Calculated properties

interstitial-type O defect in an electrode/dielectric/electrode stack of TiN(111) and amorphous HfO2 with 5.2 more O per square nanometre, 1.3 angstrom from the electrode's outer atomic plane at interface no. 2, 8.6×10¹³ per square centimetre by DFT-PBEsol (remark: one site in one model; the defect moves or rebonds away from this site; includes a wider rearrangement of the stack; not checked against measurements) => ΔEf at the gate-electrode Fermi level, O2 molecules as reference -6.67 eV